Simulation summary

formula, symmetry, theory, plasma energy [eV], root mean square Fermi speed [×10⁶ m/s], coupling weighted logarithmic mean phonon energy [meV], coupling weighted root mean square phonon energy [meV], lambda times mean square phonon energy [meV²], phonon energy below which half of lambda lies [meV]
Zr3InN, Cmcm, r2SCAN meta-GGA, 3.6, 0.44, 19, 26, 230, 19
B11 TiAu, -, r2SCAN meta-GGA, 4.1, 0.46, 16, 22, 120, 15